DFT results

| Formula | Symmetry | System | Functional | Remark | Result | lab value |
|---|---|---|---|---|---|---|
| CuPt-ordered Ga0.5Al0.5As (11-20) surface | - | 18.0 Å film | r2SCAN | - | calculated min. direct gap 1.495 eV | - |
| trigonal Al3NPAs | P3m1, trigonal | Te substituting for P (Te_P), 1 in 4 | HSEsol | doubtful | total magnetic moment per cell 0.250 μ_B; largest atomic spin magnetic moment 0.040 μ_B | - |
| epsilon-Ag3Sn | - | - | AM05 | doubtful: it includes the strain energy of another functional's geometry | ΔH_f -0.05 eV/atom | formation enthalpy -16.8 kJ/mol (298 K) |
| trigonal Hf2P2S | P-3m1, trigonal | - | PBEsol | - | calculated E_gap (HOMO-LUMO) 0.111 eV | - |
| TaW6 | C2/m | (001) surface, 14.0 Å film | PBEsol | - | near-Fermi-level density of states (DOS, window half-width ≈ 0.2 eV) 0.580 states/eV per atom | - |
| trigonal scandium gallium sulfide ScGaS3 | P3m1, trigonal | freestanding sheet, 1 layer | PET-OMAD-S+D3(BJ) (machine-learned potential) | - | ΔH_f -1.32 eV/atom | - |
| tetragonal sodium lithium barium hydride NaLiBa2H6 | I4/mmm, tetragonal | - | HSE06 | - | calculated band-gap energy 3.02 eV | - |
| AgBiBa6N2 | P-6m2 | - | WC | doubtful: the cell and its end members may not have kept one structure | mixing enthalpy with respect to P63/mmc BiBa3N and P63/mmc AgBa3N 23.81 meV atom⁻¹ | - |
| CuAuSn | I4/mmm | (100) surface, 8.1 Å film | PBEsol | - | surface energy 0.95 J/m² | - |
| trigonal ordered Sn0.5Si0.5C (11-20) surface | P3m1, trigonal | 5.0 Å film | PET-OMAD-S (machine-learned potential) | - | surface energy 1.86 J/m² | - |
| monoclinic yttrium scandium tantalum oxide YScTa2O8 | P2, monoclinic | - | PBEsol | - | ΔH_f -3.27 eV/atom | - |
| rutile TiO2 | P42/mnm | neutral Ti vacancy, 24-atom cell | PBE | - | total magnetic moment per cell 4 μ_B; largest atomic spin magnetic moment 0.952 μ_B | - |